First-principles data

Within r2SCAN, La<sub>2</sub>ScAl<sub>3</sub> [R-3m] is found to have an average QTAIM atomic volume of La of 25.6 Å3, an average QTAIM atomic volume of Sc of 13.8 Å3 and an average QTAIM atomic volume of Al of 27.1 Å3.